{"compound": "single Si vacancy at the mixed Sc/Si-terminated ScSi(010) surface (CrB type)", "system": "ideal cut, lowest-energy termination", "method": "PBEsol + transition-state theory with r2SCAN vibrations", "remark": "the same calculation in r2SCAN missed its lab check on pure metals' adatoms; uses lower magnetic states in which it wasn't relaxed", "log10 of the defect diffusivity along [001] in cm²/s at 300 °C": -25.1, "log₁₀ δD (surface mass transport, cm³/s, 100 °C, along [001], stoichiometric)": -72.2, "log₁₀ δD (surface mass transport, cm³/s, 300 °C, along [001], stoichiometric)": -49.5, "log₁₀ δD (surface mass transport, cm³/s, 400 °C, along [001], stoichiometric)": -43.2}
{"compound": "Ru", "space_group": "P6₃/mmc", "system": "Sc substituting for Ru at the (10-12) coherent twin boundary", "method": "r2SCAN meta-GGA", "Sc Bader charge, tighter site in the fault plane [e]": 1.43, "Sc nearest-neighbour distance at the tighter fault-plane site [Å]": 2.574, "Q_Bader(Sc), far from the fault [e]": 1.50, "d_NN(Sc) far from the fault [Å]": 2.7, "defect relaxation volume away from the fault, in the bulk-like region [Å3]": 4.8}
{"compound": "gaseous tetraisopropoxotitanium (Ti(OiPr)4)", "system": "C atom (bonded to 3 H and C; one of 8 alike), isolated molecule", "method": "r2SCAN on r2SCAN+rVV10 geometries", "Bader effective charge of carbon in the ground state [e]": 0.03, "q_Bader(C) with the core hole (hole charge included) [e]": -1.11, "highest minus lowest initial-state C 1s core-level shift (CLS) among like atoms [eV]": 0.27}
{"compound": "OsAl", "space_group": "Pm-3m", "system": "bound N–vacancy pair, with the vacancy on the Os site,, N next to 2 Al and 3 Os", "method": "r2SCAN meta-GGA", "nearest N–Al separation [Å]": 1.81, "nearest N–Os separation [Å]": 2.08, "separation between N and the nearest non-vacant Al site of the ideal lattice [Å]": 1.50, "d(N–nearest vacant Os site) [Å]": 2.2}